compound & system & functional & remark & minimum Ti–N bond length [Å] & longest Ti–N bond length [Å] & d(Ti–Cl_ads) [Å] \\
\hline
bare, unpassivated (100) TiN & surface Ti atom (bonded to 5 N, and to Cl of the adsorbate; 0.1 Å below the adsorbate-free surface's top heavy atom; one of 2 alike) beside the adsorbed product of the step TiCl3* → TiCl2* + Cl* (earlier: TiCl4 dissociates at its bond to Cl), adsorbed at a surface density of 0.86 × 10¹⁴ per cm² & r²SCAN+rVV10 & the product may have lower forms & 2.05 & 2.20 & 2.58 \\